Calculations on CaPbTi₂O₆ (Amm2) with r²SCAN (remark: doubtful: two programs disagree under PBEsol) yield a unit-cell edge length c of 8.894 Å.